Sr$_4$I$_5$F$_3$ (No. 189) by HSE06 -> computed least direct gap 4.31 eV
YPaPoO$_6$ (No. 63) by r2SCAN -> density 8.80 g/cm³, energy above competing phases 28 meV/atom, cohesive energy 6.32 eV/atom
Sr2TiO3(TeO3) (R3) by an independent-particle absorption spectrum (r²SCAN, shifted to HSE06's gap) -> birefringence at 589 nm 0.170, refractive index at 589 nm 2.18, computed height of the onset of absorption above the band gap 0.45 eV
KLa$_4$Ti$_3$NbO$_{15}$ (No. 147) by r2SCAN -> electronic permittivity 5.45, lowest optical vibration at Γ 48 cm⁻¹, highest vibration at Γ, with the longitudinal shift 833 cm⁻¹, mean frequency of the polar vibrations 89 cm⁻¹
B$_3$AsSe$_6$ (No. 205), gap: HSE06, wavelength: 405, thickness: 500 by r²SCAN with independent particles and HSE06's gap, at long wavelengths -> long-wave refractive index by independent particles 2.20, long-wave birefringence by independent particles 0.000
LuCuTe$_2$ (No. 156) by r²SCAN+rVV10 (remark: without LO-TO splitting) -> highest zone-center phonon frequency 171 cm-1
B$_2$SeS (No. 186) by r²SCAN+rVV10 -> density 3.66 g/cm³, energy above competing phases 32 meV/atom, cohesive energy 4.92 eV/atom
BaRhIrP$_2$ (No. 119) by r2SCAN -> net magnetic moment 0.00 μB/atom